Si (silicon), defect pair of boron at a substitutional site and gallium at a substitutional site (BSi–GaSi), charge -1, spin 1/2, about C3v symmetry, nucleus: Si with 3 Si at 2.34 to 2.37 Å and 1 Ga at 2.43 Å, 3.96 Å from the atom with the most spin, mean of 3 alike | r²SCAN on HSE06 geometries (remark: probably depends on the cell's size) | Voronoi spin population of the atom: 0.017 electrons